| Crystal | Symmetry | Case | Method | Remark | b(⁹¹Zr) (axial hf coupling, A∥ = a + 2b) [MHz] |
|---|---|---|---|---|---|
| HfZrO4 | #7 | oxygen vacancy adjacent to an yttrium-on-zirconium substitution (VO–YZr), polar orthorhombic phase, Hf and Zr in alternate (001) planes, charge +2, spin 1/2, on the O site with 1 Hf and 2 Zr at a mean 2.11 Å, about C1 symmetry, nucleus: Zr with 7 O at 2.02 to 2.27 Å, 3.07 Å from the atom with the most spin | PBEsol on HSE06 geometries | the isotropic part lacks core polarization | -0.47 |